Simulation summary

crystal, case, method, remark, min. recoil energy required for ejection [eV], threshold recoil energy as a multiple of the removal energy without relaxation
β-Si3N4(0001) with 6.0 Cl and 6.0 NH per nm², "recoil ejection of H from the surface, H coordinated to 1 N of the surface, topmost atom 1.01 Å higher, H kicked straight out along the normal, lateral cell area 1.50 nm², 0 K", r2SCAN molecular dynamics, not checked against measurements, 5.26, 1.05
surface obtained by adding 4.0 O atoms per nm² to bare Ru(0001), "recoil ejection of O from the surface, O recoil perpendicular to and away from the surface, outermost site, 3 O–Ru surface bonds, cell area 0.76 nm², 0 K", r2SCAN molecular dynamics, this method missed its lab check on differences between elements' cohesive energies, 6.29, 1.03
bare (100) face of Si with tilted dimers in p(2×2) periodicity, "recoil ejection of Si from the surface, kick along the outward normal to the Si atom, which has 3 Si-Si bonds to the surface and is outermost, 1.18 nm² cell at 0 K", r2SCAN molecular dynamics, this method missed its lab check on differences between elements' cohesive energies, 8.03, 1.27
surface obtained by adding 3.6 Cl atoms per nm² to bare Mo(110), "recoil ejection of Cl from the surface, Cl recoil perpendicular to and away from the surface, outermost site, 3 Cl–Mo surface bonds, cell area 0.84 nm², 0 K", r2SCAN molecular dynamics, this method missed its lab check on differences between elements' cohesive energies, 4.59, 1.03
chlorine-terminated Si0.5Ge0.5 (100) in the 2×1 reconstruction with singly capped dimer atoms, "recoil ejection of GeCl from the surface, kick along the outward normal to the group GeCl as a whole, which has 2 Ge-Ge and 1 Ge-Si bonds to the surface and whose Ge lies 2.05 Å below the highest atom, 1.22 nm² cell at 0 K", r2SCAN molecular dynamics, not checked against measurements; the threshold for a recoil of one of its atoms alone could be quite different, 6.81, 1.34
"initially bare TiN(100), then modified (N replaced by 3 F: 5.6 per nm²)", "recoil ejection of F from the surface, F coordinated to 1 Ti of the surface, topmost atom 0.02 Å higher, F kicked straight out along the normal, lateral cell area 0.71 nm², 0 K", r2SCAN molecular dynamics, not checked against measurements; the fragment may still share charge with the slab where its flight was stopped, 8.16, 1.32
chlorine-terminated germanium (100) in the 2×1 reconstruction (one Cl at each end of every dimer), "recoil ejection of Cl from the surface, 1.28 nm² slab at 0 K, outermost Cl launched along the outward normal, 1 bond to substrate Ge", r2SCAN molecular dynamics, this method missed its lab check on differences between elements' cohesive energies, 3.98, 1.13
clean Al(111), "recoil ejection of Al from the surface, kick along the outward normal to the Al atom, which has 9 Al-Al bonds to the surface and is outermost, 0.83 nm² cell at 0 K", r2SCAN molecular dynamics, this method missed its lab check on differences between elements' cohesive energies, 4.41, 1.05